Mg/Sn co-doped rocksalt GaN with 12.5% Mg and 12.5% Sn on the cation sites, stress-free, one quasi-random Ga36Mg6Sn6N48 cell by r2SCAN+rVV10 (remark: this method missed its lab check) => total energy difference with respect to the wurtzite phase 623.0 meV per formula unit